| compound | symmetry | case | method | average outward displacement of the defect's nearest neighbors [Å] | maximum atomic displacement in the host lattice [Å] |
|---|---|---|---|---|---|
| Ni2B | I4/mcm, #140 | neutral V_{Ni}, 24-atom cell | DFT (PBE) | -0.031 | 0.139 |
| Ti2TaNbRu4 | P4/mmm | neutral Ru-on-Ti antisite (site 2 of 2), 32-atom cell | DFT (PBEsol) | 0.110 | 0.160 |
| ordered Hf0.25Zr0.75O2 | Amm2, #38 | neutral V_{Zr} (site 2 of 2), 24-atom cell | DFT (PBEsol) | 0.058 | 0.298 |
| Sn4Cu3Au | P2/m, #10 | neutral V_{Au}, 32-atom cell | DFT (PBE) | -0.137 | 0.174 |
| ordered Ta0.5Nb0.5C | R-3m, #166 | neutral Nb_{Ta}, 28-atom cell | DFT (LDA) | 0.015 | 0.016 |
| ZrSiC2 | Pmc2_1, #26 | neutral V_{Si}, 32-atom cell | DFT (PBE) | 0.013 | 1.203 |
| Be2KBO3F2 | R32, #155 | neutral V_{K}, 36-atom cell | DFT (PBEsol) | 0.187 | 0.198 |
| Al12MoNb2Ta | Pmmm, #47 | neutral Mo_{Nb}, 32-atom cell | DFT (r2SCAN) | -0.010 | 0.025 |